When tin-site gallium (GaSn) (site 1 of 2) in SnGe3Si (space group R3m) (1 in 6) is calculated with r2SCAN, the lattice constant a is 4.066 Å, the lattice constant c is 50.40 Å, the mean distance from the doped site to its 4 nearest neighbours is 2.424 Å and the change in volume per atom is -1.875 %.
We ran r2SCAN on a neutral cadmium vacancy (VCd) (site 5 of 5) in Cd5Zn2S4Se3 (space group R3m) (42-atom cell) (remark: doubtful: the moment doesn't fit the electron count, so bands are partly filled on this k-mesh) and found that its calculated widest gap near the Fermi level is 0.894 eV and its calculated gap between filled and empty levels is 0.000 eV.
When Zr substituting for Sc (next to 5 As and 1 Te) in Sc4As3Te (space group Cmmm) (1 in 16) is calculated with r2SCAN, the density of states within about 0.4 eV of the Fermi level is 0.324 states/eV per atom.
When WMo3S2Te6 (space group Imm2) is calculated with LDA, the calculated widest gap near the Fermi level is 0.571 eV and the calculated gap between filled and empty levels is 0.571 eV.
We ran AM05 on Se substituting for S (4-fold site) in MgTi4S8 (space group R-3m) (12.5% Se) and found that its density of states within about 0.4 eV of the Fermi level is 0.503 states/eV per atom.
When CuZnBi (space group F-43m) is calculated with HISS, the density of states within about 0.2 eV of the Fermi level is 0.252 states/eV per atom and the mean Fermi velocity is 11.88 10⁵ m/s.
When LaCoRhPt3 (space group Imma) is calculated with PBEsol (remark: not the ground state), the formation energy is -0.52 eV/atom.
When Al substituting for Be in Fr2BeSe2 (space group Ibam) (1 in 6) is calculated with HSE06, the calculated widest gap near the Fermi level is 2.454 eV and the calculated gap between filled and empty levels is 0.000 eV.
When the (11-20) surface of ScSH (space group P-6m2) (6.9 Å film) is calculated with HSE03, the calculated smallest direct gap is 2.231 eV.
We ran PBEsol on Ti3Co5Al2(1 1 0) surface (space group P4/mmm) (4.1 Å film) and found that its work function is 4.48 eV.
When HgTlCl(1 0 0) surface (space group P4/nmm) (10.9 Å film) is calculated with r²SCAN+SOC, the surface energy is 0.22 J/m2.
We ran OFR2 on silicon-site indium (InSi) in CsKSiH6 (space group F-43m) (1 in 8) and found that its net spin moment of the cell is 1 μB and its largest spin moment on one atom is 0.066 μB.